Simulation summary

| Compound | Space group | Theory | Highest polar longitudinal optical phonon frequency [cm⁻¹] |
|---|---|---|---|
| BaZrN₂ | P4/nmm | r2SCAN | 746 |